Simulation summary

At the r²SCAN level, CdSc2Ag [P4/mmm, No. 123] (using the CdY2Ag cell parameters) shows a lowest optical phonon at the zone centre (negative if imaginary) of 54.64 cm⁻¹.